K1 S5 Tl1 in Cm, No. 8 by DD-PBE0 -> theoretical VBM–CBM gap 2.77 eV
Cs1 F6 Li1 Pt1 in P312, No. 149, at the lattice parameters of RbLiPtF<sub>6</sub> by HSE06 -> theoretical VBM–CBM gap 4.93 eV
MgZr2Rh3 in P4/mmm, on the lattice of MgTi2Rh3 by PBEsol -> theoretical VBM–CBM gap 0.00 eV
Na1 O2 Y1 in P6<sub>3</sub>/mmc, No. 194, uniaxial strain ∥ [11-20]: +2%, transverse dimensions constant by WC -> theoretical VBM–CBM gap 3.73 eV